Simulation summary

Task: estimate the RPBE//rev-vdW-DF2 result for Si2H6(ads) → SiH3SiH2(ads) + H(ads) on Mo(110) at a Cl precoverage of 8.9 nm⁻² (A = 1.12 nm²) (remark: an adsorbed state may be short-lived; the layer rearranges into a higher form than its reference, and a lower one may exist; the barrier may be far too high, as the top wasn't joined to the reactant; getting through the layer probably has a higher barrier; no saddle, as the path falls straight to the products; the reactant is unbound in this method, so this means little).
Answer: barrier along the proposed path, relative to the adsorbed reactant 1.48 eV